1. NbCrPt6 in P4/mmm: r2SCAN net magnetic moment 0.46 μB/atom